Calculated properties

r²SCAN gives Ir₄RuSc₅ (No. 123) a formation energy per atom of -1.0 eV/atom.

r²SCAN predicts that MgGeP (No. 164) has a formation energy per atom of -0.4 eV/atom.